Within PBEsol, layered perovskite Sr₂MoO₄ (space group I4/mmm, No. 139) (at 4 GPa) is found to have a D(E) averaged from about 0.2 eV below to about 0.2 eV above EF of 0.338 states/eV per atom.